* trigonal Ti2SnO6 (space group P-31m), substitutional zirconium impurity at the titanium site (Zr_{Ti}), 1 of 6 replaced: evGW0@r2SCAN calculated widest band gap in the vicinity of the Fermi level 3.845 eV, calculated energy separation between the highest filled and lowest empty states 3.845 eV
* MgGa12 (space group Im-3): PBEsol a 7.744 Å
* HfZr17Zn3N3 (space group P1): r²SCAN density of electronic states g(E) within roughly 0.4 eV on either side of the Fermi level 0.765 states/eV per atom
* orthorhombic Cs2Pd3S4 (space group Fmmm), (110) slab, 8.1 Å thin film: HISS (remark: doubtful: it includes the strain energy of another functional's geometry) surface formation energy 0.96 J/m2
* monoclinic ordered W0.25Mo0.75S0.5Se1.5 (space group Pm), substitutional vanadium impurity at the molybdenum site (site 2 of 3), 1 of 6 replaced: PET-OMat-S (machine-learned potential) (remark: doubtful: it includes the strain energy of another functional's geometry) substitution energy E_sub -0.11 eV
* tetragonal Hf6VCN6 (space group I4/mmm), substitutional tungsten impurity at the hafnium site (W_{Hf}) (site 3 of 3), 8.33% W substitution: r²SCAN density of electronic states g(E) within roughly 0.4 eV on either side of the Fermi level 0.385 states/eV per atom
* orthorhombic Ti2WPd3Ge3 (space group Amm2): HISS density of electronic states g(E) within roughly 0.4 eV on either side of the Fermi level 0.485 states/eV per atom
* HfPtNiIn, (110) film, about 9 Å thick, with Sn for the outermost In: HSE06 electron work function 4.27 eV